crystal & space group & system & functional & remark & result \\
\hline
free monolayer of h-BN & - & recoil ejection of B from the surface, kick 50° from the outward normal at a random open azimuth to the B atom, which has 3 B-N bonds to the surface and is outermost, 4.06 nm² cell at 0 K & r2SCAN & not checked against measurements & unrelaxed binding energy of B (cost of removal as a neutral atom, all atoms fixed) 16.90 eV \\
aqueous [Ru(C2O4)2(OH)(H2O)]²⁻ & - & octahedral, doublet, ligand bound by 4 carboxyl O; ligand, in any protonation state: oxalate & B3LYP-D4/C-PCM with no outer waters & - & highest normal-mode frequency (harmonic) 3796 cm-1 \\
reaction Ir(hfac)(CO)2* → Ir(hfac)(CO)* + CO* on Ir(211) precovered with 5.5 CH3 per nm² & - & 1.82 nm² cell, hfac: hexafluoroacetylacetonate & RPBE//rev-vdW-DF2 & the saddle has no imaginary mode on a rigid slab; the reactant is unbound in this method, so this means little; the top lies below the separated reactants or products & reaction barrier measured from the adsorbed reactant -0.01 eV \\
Re & P63/mmc & free-standing 2.23 nm thick (0001) film, 10 atomic layers, 300 K, current along [11-20] & PBEsol on rescaled r²SCAN geometries & not checked against measurements & width-normalised Sharvin conductance GSh/W 31.1 G₀/nm; G_ballistic/A 1.08 ×10¹⁵ S/m²; ratio of ballistic conductance per cross-sectional area to that of the bulk 0.938; conductivity relative to bulk at the same constant relaxation time 0.942 \\
pristine β-Si₃N₄(0001) & - & N atom (bonded to C and W) of intact adsorbed W(NtBu)2(NMe2)2, coverage 0.67 per nm² & r²SCAN ΔSCF on r²SCAN+rVV10 geometries & not checked against measurements; the surface is metastable, as it has a lower form; partly dissociated, with a bond stretched by over 18%; less sure, as electrons probably drifted into a level that the hole pulls down & core-level N 1s binding-energy shift (relative to N bonded to C and W in gaseous W(NtBu)2(NMe2)2) 1.22 eV; final-state (screening) part of the N 1s shift (relative to N bonded to C and W in gaseous W(NtBu)2(NMe2)2) -1.40 eV \\
a-InGaZnO (In:Ga:Zn = 3:2:1) & - & In atom (neighbours O at 2.05, 2.11, 2.13, 2.13 and 2.64 Å; nearest metal In at 3.21 Å; 2.4 Å from the defect) at an O vacancy (charge +2; the missing O was bonded to 2 In, 1 Ga and 1 Zn; nearest metals In at 2.4 Å, In at 2.5 Å, Ga at 2.6 Å, Zn at 2.9 Å and Zn at 3.0 Å) & LAK ΔSCF on r²SCAN geometries & not checked against measurements; a learned potential made the glass; without the cell's charged background, about 0.2 eV higher per unit of positive charge & In 3d chemical shift in binding energy, referenced to the average of all In sites in the defect-free film 0.42 eV \\
adsorbed TaCl₅ on clean AlN(101̄0) & - & coverage 1.08 per nm², intact & r²SCAN+rVV10 & not checked against measurements; partly dissociated, with a bond stretched by over 18%; at best metastable, as a reacted form is lower in r2SCAN+rVV10 & Ead (negative values indicate attraction to the surface) -5.59 eV \\
HfZrO4 & Pc & Y on Hf's site next to Y on Zr's site, polar orthorhombic phase, Hf and Zr in alternate (001) planes, charge -1, spin 1/2, about C1 symmetry, nucleus: O with 1 Hf at 2.06 Å, 1 Zr at 2.11 Å and 2 Y at 2.20 to 2.98 Å, 2.66 Å from the atom with the most spin & PBEsol on HSE06 geometries & this charge is never the stable one & isotropic hyperfine interaction with the oxygen-17 nucleus -7.24 MHz; ¹⁷O anisotropic hfi parameter (A∥ − a)/2 -13.5 MHz; ¹⁷O nuclear quadrupole coupling e²Qq/h 1.66 MHz; net spin within the atom's Voronoi cell 0.087 electrons \\
sinoite (Si₂N₂O) & - & P_Si defect, net spin 0 μB at charge +1 and 1 μB at charge 0 & HISS + one-dimensional multiphonon theory with HSE06 coupling & one charge is never the lowest (negative U); the carrier changes its orbital on the way; from an extrapolated curve; other routes probably dominate; such values missed their lab check badly, and real capture can be far faster & electron capture cross-section σn at 300 K via direct multiphonon emission, defect charge q = +1 before capture 3.7e-15 cm² \\
Si(001)-2×1 surface without adsorbates & - & band of the skeletal bend at C bonded to four Si (mixed with the motion of the slab's own bonds; symmetric Si-C stretch of C bonded to four Si; one mode per cell) at the reacting site after the step Si2H6(g) → Si2H5* + H* (at the two atoms of one dimer (bare Si and bare C)), 2.4 nm² cell & PBEsol & not checked against measurements; the product may have lower forms; rough, from few k-points & integrated IR absorption intensity per cell, summed over both in-plane polarisations 390 km/mol \\
H_i near the a-Y₂O₃/a-SiO₂ interface & - & 3.7 Å into the amorphous Y2O3 from interface 1, bonded to 1 O at charge +1, bonded to 3 Y at charge -1 & r2SCAN & one site in one model; includes a wider rearrangement of the stack; the H stays a proton, with its electrons on the stack's own atoms; its depth differs with its charge; the same calculation in HSE06 missed its lab check & effective correlation energy U for defect charge q = 0 -3.76 eV \\
reactant complex of the gas-phase ligand exchange Ti(CH3)2CpCl + Al(CH3)3 → Ti(CH3)3Cp + Al(CH3)2Cl & - & singlet & ωB97M-V//ωB97X-D3(BJ) & not checked against measurements & enthalpy minus the summed enthalpies of the isolated reactants, all at 298 K -42.9 kJ/mol \\